HgCd4S4Te(100) slab [Imm2], 4.2 Å thin film; hybrid DFT (HSE06); calculated smallest direct gap 2.090 eV
Al3B2As5(100) slab [Imm2], 7.4 Å thin film; HISS; calculated smallest direct gap 1.405 eV
TaNaN2(110) slab [I-42d], 3.8 Å thin film; HISS; calculated smallest direct gap 2.736 eV
MgSiPAs, (010)-cut slab, film thickness ca. 8 Å, Miller indices {110} in the underlying tetragonal lattice, Bi substitution at the outermost As positions; hybrid DFT (HSE06); calculated smallest direct gap 1.391 eV
HfSeTe(110) slab [F-43m], 11.0 Å thin film; hybrid DFT (HSE06); calculated smallest direct gap 0.593 eV
CsO3Br(11-20) slab [R3m], 12.9 Å thin film; hybrid DFT (HSE06); calculated smallest direct gap 6.074 eV
HgCd4S3Te2(010) slab [Cm], 4.3 Å thin film; SCAN+rVV10; calculated smallest direct gap 2.179 eV
VNICl3 [P-1], free-standing 2D crystal, 2-layer; DFT (LDA); calculated smallest direct gap 1.077 eV
Sn4CdTe5(100) slab [I4], 9.8 Å thin film; HISS; calculated smallest direct gap 1.035 eV
AlB3N2P2 [Cm]; GW (G0W0@PBEsol); calculated smallest direct gap 2.876 eV; median energy of the optical transitions 7.055 eV
AuScBaSe3(010) slab [P2_1/m], 8.1 Å thin film; DFT (LDA); calculated smallest direct gap 1.607 eV
HgCd4SeTe4 [Cm]; r2SCAN+D3(BJ)+SOC; calculated smallest direct gap 0.153 eV